SiI adsorbed on Sc/Si-terminated ScSi(010) (axes c < a < b) by rev-vdW-DF2 (remark: the program warned about an electronic state; some starts fell apart, so it may be short-lived) → net QTAIM charge on the adsorbate -1.08 e, adsorption-induced work function change at a coverage of one adsorbate per 1.16 nm² 0.69 eV, wavenumber of the stiffest harmonic adsorbate mode 295 1/cm
an isolated pair of neutral Ar and W atoms, lowest electronic state found, head-on collision, by centre-of-mass energy by scalar-relativistic MP2 (remark: not checked against measurements; lacks spin-orbit coupling, which matters here) → internuclear separation at closest approach for E = 1 eV 2.317 angstrom, internuclear separation at closest approach for E = 3 eV 1.979 angstrom, internuclear separation at closest approach for E = 10 eV 1.649 angstrom, internuclear separation at closest approach for E = 30 eV 1.377 angstrom, internuclear separation at closest approach for E = 100 eV 1.078 angstrom
cassiterite (SnO2), interstitial O, ground-state structure at each charge state q by HSE (remark: the supercell may bias an open shell's anisotropy; not checked against measurements) → rate of change of the formation energy with equibiaxial tensile strain in (001), charge +1, Fermi level at the top of the valence band -126 meV/%, rate of change of the formation energy with uniaxial-stress tensile strain along [100], q = +1, Fermi energy at the valence band edge, lowest value over orientations -28 meV/%, upper limit over orientations of the formation energy vs. tensile strain slope, uniaxial stress along [100], charge +1, Fermi energy at the valence band edge -24 meV/%
reaction CH3CH2CHCH2(a) → CH3CH2CHCH(a) + H(a) on PtSi(011), Si termination, b < a < c axis convention by harmonic transition-state theory on optB88-vdW//rev-vdW-DF2 (remark: the same calculation in rev-vdW-DF2 missed its lab check on barriers) → log10 of the forward rate constant in s⁻¹ at 200 °C -3.4, log10 of the forward rate constant in s⁻¹ at 300 °C -0.5, log10 of the forward rate constant in s⁻¹ at 400 °C 1.5, log10 of the site-normalized backward rate constant in s⁻¹ at unit coverages, 300 °C -0.4, log10 of the reactive sticking coefficient at 300 °C -3.2
reaction 5/2 [Al(N(CH3)2)3]2(g) + TaBr5(g) → Ta(s) + 5 Al(N(CH3)2)2Br(g) + 5 CH3NCH2(g) + 5/2 H2(g) by ωB97M-V with measured sublimation enthalpies (remark: this method missed its lab check) → Δ_rH(298 K) 9.58 eV
O3 adsorbed on amorphous InGaZnO4 with 6.9 OH per nm², coverage 0.86 per nm², intact by rev-vdW-DF2//r2SCAN+rVV10 (remark: not checked against measurements; one small patch, and a learned potential made the glass; the surface is metastable, as it has a lower form; a bond of the surface opens) → ΔE_ads (negative means binding) -0.58 eV
OH-terminated amorphous SiO2 (4.1 OH nm⁻²), C atom (in a molecule with no bond to the surface; bonded to 2 H and 2 C; 0.9 Å below the adsorbate-free surface's top heavy atom) of intact adsorbed HexSH, at a coverage of 0.69/nm² by r2SCAN ΔSCF on r2SCAN+rVV10 geometries (remark: its lab check passed, but had no case like this; one small patch, and a learned potential made the glass; the surface is metastable, as it has a lower form) → BE(C 1s) relative to E_vac of the surface prior to adsorption (single-line experimental calibration) 290.02 eV
the reaction ScCp3(g) + 3 Al(CH3)3(g) → Al3Sc(s) + 24/5 CpH(g) + 33/5 H2(g) by RPBE//rev-vdW-DF2 (remark: this method missed its lab check, putting depositions too far uphill) → ΔE_rxn (electronic) 6.05 eV, free energy of reaction, ΔG_r, at 200 °C and a partial pressure of 1 bar for each gas 1.52 eV, free energy of reaction, ΔG_r, at 300 °C and a partial pressure of 1 bar for each gas 0.80 eV, free energy of reaction, ΔG_r, at 400 °C and a partial pressure of 1 bar for each gas 0.09 eV
clean bixbyite In2O3(111), reaction InCl3(PEt3)* + 3 H* (on O) → In vacancy holding 3 H + InCl3(PEt3)(g) at a top In atom (originally bonded to 5 O), 1.78 nm² supercell by r2SCAN+rVV10 (remark: not checked against measurements; a state may be metastable; the last uptake includes an O atom's return to its site) → energy change on desorption of the etch product 2.93 eV
V_O+2H complex in a-InGaZnO (In:Ga:Zn = 1:3:6), site-averaged by HISS + transition-state theory with r2SCAN prefactors (remark: a learned potential made the glass; not checked against measurements; a larger cell would probably lower r2SCAN's barrier at some sites) → log10(Γ/s⁻¹) of the minimum-barrier 2 H(metal) → H2 transition, q = 0, T = 100 °C -7.1, log10(Γ/s⁻¹) of the minimum-barrier 2 H(metal) → H2 transition, q = 0, T = 250 °C -1.3, log10(Γ/s⁻¹) of the minimum-barrier 2 H(metal) → H2 transition, q = 0, T = 400 °C 2.0
gaseous TiF4(CO), name: carbonyltetrafluorotitanium by ωB97X-D3(BJ) → Hirshfeld charge on Ti 0.75 e, least positive Hirshfeld partial charge among the fluorine atoms -0.22 e, maximum F partial atomic charge (Hirshfeld) -0.21 e, net Hirshfeld charge on coordinated CO 0.12 e
dipolar dissociation (DD) channel e⁻ + HfCl3(OH) → [OH]⁻ + [HfCl3]⁺ + e⁻ (gas phase) by ωB97M-V//ωB97X-D3(BJ) (remark: not checked against measurements) → thermodynamic threshold energy at 0 K 11.86 eV
Mo(110)-(2×1) with 0.5 ML of O in threefold hollow sites, surface Mo atom (bonded to O, H and 10 Mo; 1.2 Å below the adsorbate-free surface's top heavy atom; one of 2 alike) beside the adsorbed product of the step H2 → H* + H* (H2 dissociates at a bond to H), at a coverage of 0.89/nm² by PBEsol ΔSCF on r2SCAN+rVV10 geometries (remark: the product may have lower forms) → binding energy of the Mo 3d5/2 photoemission line (zero at the Fermi level, calibrated using one measured line) 228.02 eV, Mo 3d5/2 CLS relative to the substrate component 0.12 eV
gas-phase dissociative ionization e⁻ + Ga(acac)3 → Ga(acac)2⁺ + acac + 2 e⁻, acac: acetylacetonato by r2SCAN-D4//ωB97X-D3(BJ) (remark: not checked against measurements) → thermodynamic threshold energy at 0 K 8.75 eV
O vacancy close to the Si(001)/HfSiO4 interface, within the amorphous HfSiO4 layer, 0.4 Å from its boundary with the upper (001) face of Si (interface 1), 1 Hf and 1 Si in the site's first coordination shell by HSE (remark: one site in one model; one charge is only metastable; a lower structure may be missing; this method missed its lab check; includes rebonding) → mass-weighted structural difference between the equilibrium geometries in charge states +2 and 0 14.4 amu^½ Å
a free-standing (-111) film of 6 cation layers cut from monoclinic (P21/c) HfO2, bare, doped with 1 Ba for Hf and 1 O vacancy per 44 Å² cell, dopants in the outermost cation layer by r2SCAN on r2SCAN+rVV10 geometries (remark: the same calculation in r2SCAN+rVV10 missed its lab check) → segregation energy from the film's middle (negative if favorable) -3.312 eV per Ba